DFT results

LDA predicts that the (110) surface of NbMoCr2N2 (P4mm) (8.5 Å film) (remark: doubtful) has an electronic density of states near the Fermi level (within about 0.2 eV) of 0.695 states/eV per atom.

r2SCAN gives the (100) surface of GaAl5 (C2/m) (6.0 Å film) (remark: doubtful: the k-mesh, or the interpolation on it, may be too coarse) an electronic density of states near the Fermi level (within about 0.2 eV) of 0.406 states/eV per atom.

LDA predicts that the (100) surface of Hf3Si2 (P4/mbm) (3.5 Å film) has an electronic density of states near the Fermi level (within about 0.2 eV) of 1.302 states/eV per atom.

PBE gives the (001) surface of fcc Ir (Fm-3m) (15.3 Å film) an electronic density of states near the Fermi level (within about 0.2 eV) of 1.050 states/eV per atom.

PBEsol gives a (11-20)-oriented surface of NiCoIrSi6 (P3m1) (5.8 Å film) an electronic density of states near the Fermi level (within about 0.2 eV) of 0.429 states/eV per atom.

r2SCAN gives the (11-20) surface of TiMo3C2N2 (P-3m1) (5.7 Å film) an electronic density of states near the Fermi level (within about 0.2 eV) of 0.549 states/eV per atom.

WC gives a (010)-oriented surface of ZnPdSr2Si6 (Cm) (4.4 Å film) (remark: doubtful) an electronic density of states near the Fermi level (within about 0.2 eV) of 0.545 states/eV per atom.

PBEsol predicts that the (10-10) surface of hcp Ru (P63/mmc) (4.7 Å film) has an electronic density of states near the Fermi level (within about 0.2 eV) of 1.435 states/eV per atom.